We ran HSE06 ΔSCF on r²SCAN geometries on an O atom (neighbours Ga at 1.85 Å (which has 4 O), Ga at 1.89 Å (4 O), In at 2.15 Å (6 O); 2.51 Å from the defect) at an O vacancy (charge +2; the missing O was bonded to 2 Ga and 1 Zn; nearest metals Zn at 1.6 Å, Ga at 2.3 Å, Ga at 2.3 Å, Ga at 2.6 Å and Ga at 3.2 Å) in amorphous InGaZnO4 (a-InGaZnO4) (remark: not checked against measurements; a learned potential made the glass; without the cell's charged background, about 0.2 eV higher per unit of positive charge) and found that its EB(O 1s) − ⟨EB(O 1s, defect-free film)⟩ is 0.79 eV. When Al(CH3)3_ads + MoO2I2_ads → Al(CH3)3I_ads + MoO2I_ads over Mo(321) is calculated with rev-vdW-DF2 (remark: this method puts whole depositions too far uphill), the energy of reaction with all species adsorbed separately is 1.32 eV. When gaseous POCl (name: chlorooxophosphorus) is calculated with binary-encounter-Bethe (BEB) theory on Hartree-Fock orbitals with an ωB97M-V threshold (remark: not checked against measurements), the peak value of the total electron ionisation cross-section Q_ion is 7.01 Å² and the electron energy at the peak of the ionisation cross section is 78 eV. When an H2O impurity (one molecule, intact or as two OH) in amorphous 1:3:2 In-Ga-Zn oxide (at a site beside a void where it rests at charge 0 as two hydroxyls, with O bonded to Zn at 2.03 Å, Zn at 2.07 Å, In at 2.17 Å, and O bonded to Zn at 1.98 Å, Ga at 2.03 Å, Fermi level at the conduction band minimum, against water vapour) is calculated with HISS (remark: a learned potential made the glass; not checked against measurements, and a related check on crystals missed; without dispersion; one site in one model; includes a lasting rearrangement of the glass), the defect formation energy E^f[X^q] for q = 0 is -0.89 eV. We ran r²SCAN on the bcc W(110)/W(110) interface with 3.5 × 10¹⁴ Cl atoms/cm² between the two sides (listed in order from bottom to top, close-packed rows aligned in plane) (remark: this method missed its lab check; an idealized interface; a lower structure may exist) and found that its separation energy per unit area at the weakest plane is 3.77 J m⁻². We ran LDA on t-phase (P42/nmc) HfO2 with W dopants on 6.25% and compensating vacancies on 3.12% of the cation sublattice (cell and ions relaxed to zero stress, single Hf29W2O64 SQS cell) (remark: not checked against measurements; the tetragonal cell is distorted, and is tetragonal only on average) and found that its min(apc, bpc, cpc) is 5.012 Å, its intermediate pseudocubic lattice constant is 5.026 Å and its largest of the three pseudocubic cell lengths is 5.148 Å. When thermal ALD of IrSi on Si-terminated IrSi(011) (axes b < a < c) from Ir(acac)(CO)2, then SiH2Cl2 (doses: 10 Pa for 2 s then 100 Pa for 10 s, with 5 s purges, acac: acetylacetonate) is calculated with a mean-field microkinetic model on rev-vdW-DF2 (worse than guessing on published processes) (remark: this model missed its lab check; growth from the precursor alone may be false; the precursor already loosens a ligand as it lands; the model has no sink for the precursor's carbon, so any that stays limits growth; some by-products' volatility is assumed; saturation is unsure, as dense layers rebuild the surface; the precursor may go on decomposing, so the real window may end far lower; the film may be impure), the ALD window start temperature (temperature scan 50 to 400 °C) is 300 °C. We ran LAK on r²SCAN geometries on the P-4m2 phase of Si3Ge with indium substituted for 1.56% of its germanium atoms (1.9×10²⁰ dopants per cm³) (long-range-ordered alloy, regularly spaced neutral dopants, constrained to the pristine r2SCAN cell, no SO coupling) (remark: the same calculation in HSE06 missed its lab check) and found that its calculated doping-induced band gap change between the host-like band edges is -0.071 eV. When S⁻ formation from gas-phase GaS by electron attachment with loss of atomic Ga is calculated with B2GP-PLYP-D3(BJ)//ωB97X-D3(BJ) (remark: not checked against measurements), the thermochemical threshold at 0 K is 1.56 eV. When a Ta interstitial in 4H-SiC (space group No. 186) (net spin moment: 0 μB for charge +3, 1 μB for charge +2) is calculated with HSE06 (remark: such values missed their lab check), the spectral width of the emission at T = 0 K (e⁻ capture, initial q = +3) is 0.34 eV and the emission FWHM at 0 K for hole capture in charge state +2 is 0.32 eV. When Zr-doped β-Ga2O3 (C2/m, 8.33% of Ga sites substituted, 3.2×10²¹ cm⁻³) (neutral dopants periodically arranged on sites with 6-fold oxygen coordination, undoped lattice constants from r2SCAN, SOC omitted) is calculated with r²SCAN (remark: not checked against measurements), the penetration of the Fermi level into the conduction band of the impurity-free host with as many electrons in a uniform positive background is 1.909 eV. When Mg on Al's site next to interstitial H in α-Al2O3 (space group R-3c) (charge -1, spin 1/2, about C3 symmetry, nucleus: Al with 6 O at 1.88 to 1.97 Å and 1 H at 1.91 Å, 1.91 Å from the atom with the most spin) is calculated with PBEsol on HSE06 geometries (remark: this charge is never the stable one), the ²⁷Al quadrupolar coupling constant is 0.54 MHz and the ∫(ρ↑ − ρ↓) dV over the atom's Voronoi cell is 0.007 electrons. When charge-compensated Gd/Ga co-doped polar orthorhombic Hf0.5Zr0.5O2 (Pca2_1) with Gd on 6.25% and Ga on 6.25% of cation sites and vacancies on 3.12% of O sites (fully relaxed, one Hf14Zr14Gd2Ga2O62 SQS, uniform switching through the tetragonal P4_2/nmc structure) is calculated with HSE06 on r²SCAN+rVV10 geometries (remark: not checked against measurements; the reversed state isn't stable), the barrier to reach the tetragonal phase is 9.7 meV per formula unit. We ran r²SCAN+rVV10 on polar orthorhombic Hf0.5Zr0.5O2 (space group 29) with a cation-site Ti fraction of 3.12% (zero stress, single Zr16Hf15TiO64 SQS, single domain, axis 1 ∥ long axis, axis 3 ∥ P (fluorite reference)) (remark: not checked against measurements) and found that its stiffness matrix element C11 is 373 GPa, its stiffness matrix element C22 is 397 GPa, its stiffness matrix element C33 is 385 GPa, its stiffness matrix element C23 is 125 GPa, its stiffness matrix element C13 is 104 GPa and its stiffness matrix element C12 is 141 GPa. We ran LAK on r²SCAN geometries on an O atom (bonded to 4 In; 2.54 Å from the defect) at interstitial H (charge -1; as H on metal; nearest metals In at 1.9 Å, In at 1.9 Å, In at 2.8 Å, Zn at 3.0 Å and Zn at 3.2 Å) in a-InGaZnO (In:Ga:Zn = 5:1:6) (remark: such values missed their lab check; a learned potential made the glass; usually not the lowest form at this charge) and found that its C_Q (e²qQ/h) of ¹⁷O is -2.43 MHz. We ran ωB97M(2)//PBE0-D3(BJ) on the gas-phase reaction In(dmp) → In + dmp (dmp: 3-dimethylaminopropyl) (remark: not checked against measurements; spin-orbit coupling is treated only roughly) and found that its bond dissociation enthalpy, ΔH_298 is 246.7 kJ/mol. We ran r²SCAN on polar orthorhombic (Pca21) Hf0.5Zr0.5O2 with Zn on 3.12% of the cation sites and compensating vacancies on 1.56% of the O sites ((111) film at -2% biaxial strain, one quasi-random Zr16Hf15ZnO63 cell) (remark: not checked against measurements) and found that its a-axis length is 5.217 Å, its unit-cell edge b is 5.021 Å and its c-axis lattice parameter is 5.058 Å. We ran r²SCAN on an O atom (neighbours Zn at 2.05 Å (which has 4 O), In at 2.14 Å (5 O), In at 2.17 Å (6 O), In at 2.27 Å (5 O); 2.54 Å from the defect) at an O vacancy (charge 0; the missing O was bonded to 3 In and 1 Zn; nearest metals In at 1.7 Å, In at 2.1 Å, Zn at 2.4 Å, In at 2.7 Å and Zn at 3.1 Å) in amorphous In-Ga-Zn oxide (In:Ga:Zn = 4:2:3) (remark: not checked against measurements; a learned potential made the glass; it may ionize in a larger cell; with the core hole its sign may differ) and found that its O 1s XPS binding energy shift (initial-state approximation) referenced to the mean of all O sites in the defect-free film is -0.01 eV and its initial-state contribution to the O 1s binding energy shift, referenced to the same atom with no defect present is 0.38 eV. We ran PBEsol on rescaled r²SCAN geometries on a free-standing (111) slab, 3.08 nm thick, of Ag (space group No. 225) (13 ML thick) and found that its DOS at EF is 0.276 states/(eV atom). We ran optB88-vdW//r²SCAN+rVV10 on the reaction O-H* + Mo(NtBu)2(NMe2)2 → O-Mo(NtBu)2(NMe2)* + HNMe2 (Mo(NtBu)2(NMe2)2 = bis(tert-butylimido)bis(dimethylamido)molybdenum) on hydroxylated monoclinic ZrO2 (-111) surface with a bridging OH density of 4.5 nm⁻² (slab cell with a surface area of 1.33 nm²) (remark: not checked against measurements) and found that its energy of the adsorbed products relative to the separated reactants is -1.59 eV, its reaction energy including product desorption, relative to the separated reactants is -1.42 eV and its desorption energy of the gaseous by-product is 0.17 eV. We ran harmonic transition-state theory on rev-vdW-DF2 on SiClN(CH3)2* → N(CH3)2* + SiCl* on Si-terminated tetragonal WSi2(112) (remark: this method missed its lab check on barriers) and found that its log10 of the forward rate constant in s⁻¹ at 200 °C is 12.2, its log10 of the forward rate constant in s⁻¹ at 300 °C is 12.4, its log10 of the forward rate constant in s⁻¹ at 400 °C is 12.5 and its log10 of the backward rate constant in site⁻¹ s⁻¹ at 300 °C and unit coverages is 10.6. When the gas-phase dissociation MoCpCl(CO)3 → MoCl(CO)3 + Cp is calculated with PBE0-D3(BJ)//ωB97X-D3(BJ) (remark: not checked against measurements), the BDE at 0 K is 3.30 eV. When Pd diffusion along the Σ9 (221)[1-10] STGB in fcc Au is calculated with r²SCAN (remark: this method missed its lab check), the substitutional Pd energy relative to the most stable Pd site there is 0.00 eV, the energy of the Pd_Au–V_Au pair relative to the most stable Pd state there is 0.38 eV and the E(Pd interstitial or interstitialcy) − E(most stable Pd state there) is 0.75 eV. We ran PBE0-D3(BJ)/SMD//B3LYP-D4 on Ge-O bond breaking by Cl⁻(aq) in GeO2 modeled as a Ge(OH)3-OGe(OH)3 cluster (3 additional explicit water molecules, 1 M etchant, associative mechanism) (remark: this method missed its lab check) and found that its effective activation Gibbs energy at 25 °C (maximum rise above the lowest preceding minimum, reactants included) is 74.2 kJ/mol and its log₁₀(k_TST/s⁻¹) per bond (25 °C, [etchant] = 1 M) is -0.2. When the gas-phase dissociative electron attachment e⁻ + TeH(OMe) → TeH⁻ + OCH3 is calculated with PBE0-D3(BJ)//ωB97X-D3(BJ) (remark: not checked against measurements), the thermochemical threshold at 0 K is -0.13 eV. We ran scalar-relativistic r²SCAN on the O–La pair (neutral atoms, isolated) (lowest state found, E_int/Vnn, with Vnn the nuclear repulsion energy) (remark: not checked against measurements; r2SCAN's free La atom has a configuration that isn't the lowest in CCSD(T)) and found that its screening function φ(1.4 Å) is -0.000462 and its screening function φ(1.5 Å) is -0.00124. When the reaction [C4H7O]* + Mo(PhEt)2 → [C4H7O]Mo(PhEt)* + PhEt (Mo(PhEt)2 = bis(ethylbenzene)molybdenum) at a full inhibitor layer of butanal (bound by butanal → C4H7O* + ½ H2; 5.6 per nm²) on TiN(100) (clean surface) (slab cell with a surface area of 1.78 nm²) is calculated with rev-vdW-DF2//r²SCAN+rVV10 (remark: not checked against measurements; its electronic state is in doubt), the energy of the adsorbed products relative to the separated reactants is 2.58 eV. When cleavage along a (111) plane decorated with H interstitials in Rh (space group No. 225) (Γ_H = 4.0 nm⁻² (1 per 4 primitive 2D cells), cell charge q = 0, cleaved between atomic planes spaced by 2.19 Å) is calculated with r²SCAN, the largest magnetic moment on any atom after rigid separation by 2.2 Å is 0.48 μ_B and the maximum atomic moment m_max in the large-separation limit of rigid cleavage is 0.46 μ_B. We ran PBE0-D3(BJ) on gaseous WF6 and found that its electric dipole moment is 0.01 D, its HOMO energy is -12.77 eV, its calculated ΔE_HOMO-LUMO is 8.29 eV, its zero-point energy is 38.1 kJ/mol and its S° at 298 K is 353 J/(mol K). When gaseous LaOF (name: fluorooxolanthanum) is calculated with PBE0-D3(BJ)//ωB97X-D3(BJ) (remark: not checked against measurements; the ion may have a lower form), the adiabatic electron affinity (EA_a) is 0.81 eV and the anion vertical electron detachment energy (VEDE) is 0.97 eV. We ran r²SCAN+rVV10 on a shorted capacitor of polar (Pca21) HfO2 (001) between Pd(111) electrodes (8 cation planes thick, fcc Pd strained to fit the film, abrupt single-domain model, polarization counted from cubic fluorite, planes counted from the interface that the polarization points away from) (remark: not checked against measurements; the electrode is strained by up to 5.3%; an electrode reconstructed) and found that its LDOS at EF (cation plane 1) is 0.058 per eV per cation, its LDOS at EF (cation plane 2) is 0.0032 per eV per cation, its LDOS at EF (cation plane 3) is 0.00023 per eV per cation, its LDOS at EF (cation plane 4) is 2e-05 per eV per cation, its LDOS at EF (cation plane 5) is 3.8e-05 per eV per cation and its LDOS at EF (cation plane 6) is 0.00049 per eV per cation. When a surface Ge atom (bonded to 3 Ge, and to S of the adsorbate; 0.6 Å below the adsorbate-free surface's top heavy atom) beside intact adsorbed EtSH on clean (100) surface of germanium with p(2×2) ordering of buckled dimers (adsorbed at an areal density of 0.78/nm²) is calculated with r²SCAN+rVV10, the shortest Ge-Ge bond distance is 2.47 Å, the d_max(Ge–Ge) is 2.57 Å and the surface–adsorbate Ge–S bond length is 2.45 Å.